DFT results

Compound; Space group; Theory; Result
Sn₂CuSc₆; No. 189; r²SCAN; "⟨q_Bader⟩(Sc) 1.28 e; ⟨q_Bader⟩(Cu) -2.98 e; ⟨q_Bader⟩(Sn) -2.36 e"
YNaK₂Cl₆; No. 14; r²SCAN+rVV10; "⟨q_Bader⟩(K) 0.87 e; ⟨q_Bader⟩(Na) 0.88 e; ⟨q_Bader⟩(Y) 2.18 e; ⟨q_Bader⟩(Cl) -0.80 e"
Hf2NiPt; Amm2; r²SCAN; "⟨q_Bader⟩(Hf) 1.67 e; ⟨q_Bader⟩(Ni) -1.29 e; ⟨q_Bader⟩(Pt) -2.06 e"
FeNbTi₃; No. 12; r²SCAN; "⟨q_Bader⟩(Ti) 0.62 e; ⟨q_Bader⟩(Nb) -0.52 e; ⟨q_Bader⟩(Fe) -1.34 e"
Co₆FeGe₃; No. 11; r²SCAN; "⟨q_Bader⟩(Fe) 0.39 e; ⟨q_Bader⟩(Co) -0.07 e; ⟨q_Bader⟩(Ge) 0.02 e"
Ca₂Si₃; No. 63; r²SCAN; "⟨q_Bader⟩(Ca) 1.33 e; ⟨q_Bader⟩(Si) -0.89 e"
Ag15InSn4; P4/mmm; r²SCAN; "⟨q_Bader⟩(Ag) -0.10 e; ⟨q_Bader⟩(In) 0.43 e; ⟨q_Bader⟩(Sn) 0.25 e"
MnCO₅; No. 1; r²SCAN+U+rVV10; "⟨q_Bader⟩(Mn) 1.65 e; ⟨q_Bader⟩(C) 2.35 e; ⟨q_Bader⟩(O) -0.80 e"
TcRaF₆; No. 166; r²SCAN; "⟨q_Bader⟩(Ra) 1.83 e; ⟨q_Bader⟩(Tc) 2.38 e; ⟨q_Bader⟩(F) -0.70 e"
Pd₉MoV₂; No. 123; r²SCAN; "⟨q_Bader⟩(V) 1.25 e; ⟨q_Bader⟩(Mo) 1.02 e; ⟨q_Bader⟩(Pd) -0.39 e"
Ba2Ti3Ru4O18; P21/c; r²SCAN; "⟨q_Bader⟩(Ba) 1.69 e; ⟨q_Bader⟩(Ti) 2.33 e; ⟨q_Bader⟩(Ru) 2.14 e; ⟨q_Bader⟩(O) -1.05 e"
In₇Au₄Sr₃; No. 12; r²SCAN; "⟨q_Bader⟩(Sr) 1.40 e; ⟨q_Bader⟩(Au) -1.23 e; ⟨q_Bader⟩(In) 0.10 e"
C21H17NO; P21; r²SCAN+rVV10; "⟨q_Bader⟩(C) 0.07 e; ⟨q_Bader⟩(H) 0.06 e; ⟨q_Bader⟩(O) -1.25 e; ⟨q_Bader⟩(N) -1.26 e"
LaPt4Al; Cmmm; r²SCAN; "⟨q_Bader⟩(La) 1.73 e; ⟨q_Bader⟩(Pt) -0.95 e; ⟨q_Bader⟩(Al) 2.07 e"
Fe₄WTa; No. 216; r²SCAN; "⟨q_Bader⟩(Ta) 1.05 e; ⟨q_Bader⟩(W) -0.07 e; ⟨q_Bader⟩(Fe) -0.24 e"
MgLa₃; No. 12; r²SCAN; "⟨q_Bader⟩(La) 0.17 e; ⟨q_Bader⟩(Mg) -0.50 e"
RbPaSeS2; P4/mmm; r²SCAN+rVV10; "⟨q_Bader⟩(Rb) 0.85 e; ⟨q_Bader⟩(Pa) 2.29 e; ⟨q_Bader⟩(Se) -1.02 e; ⟨q_Bader⟩(S) -1.06 e"
MnCu₂Tl₂Te₄; No. 12; r²SCAN+rVV10; "⟨q_Bader⟩(Tl) 0.46 e; ⟨q_Bader⟩(Cu) 0.19 e; ⟨q_Bader⟩(Mn) 0.95 e; ⟨q_Bader⟩(Te) -0.57 e"
GaFe₄Zr; No. 216; r²SCAN; "⟨q_Bader⟩(Zr) 1.44 e; ⟨q_Bader⟩(Fe) -0.34 e; ⟨q_Bader⟩(Ga) -0.09 e"
Ca₃Al₂Se₆O₁₈; No. 167; r²SCAN; "⟨q_Bader⟩(Ca) 1.68 e; ⟨q_Bader⟩(Al) 2.60 e; ⟨q_Bader⟩(Se) 2.05 e; ⟨q_Bader⟩(O) -1.25 e"
SmOBr; No. 129; r²SCAN+rVV10; "⟨q_Bader⟩(Sm) 2.14 e; ⟨q_Bader⟩(O) -1.38 e; ⟨q_Bader⟩(Br) -0.76 e"
La3Au2Zn2Ge4; Immm; r²SCAN; "⟨q_Bader⟩(La) 1.59 e; ⟨q_Bader⟩(Au) -1.16 e; ⟨q_Bader⟩(Zn) 0.08 e; ⟨q_Bader⟩(Ge) -0.65 e"
CdCaSrP₂; No. 36; r²SCAN+rVV10; "⟨q_Bader⟩(Sr) 1.45 e; ⟨q_Bader⟩(Ca) 1.41 e; ⟨q_Bader⟩(Cd) 0.33 e; ⟨q_Bader⟩(P) -1.60 e"
C12H12Cl6Cu2Zr; P21/m; r²SCAN+rVV10; "⟨q_Bader⟩(Zr) 2.41 e; ⟨q_Bader⟩(Cu) 0.70 e; ⟨q_Bader⟩(C) -0.07 e; ⟨q_Bader⟩(H) 0.07 e; ⟨q_Bader⟩(Cl) -0.64 e"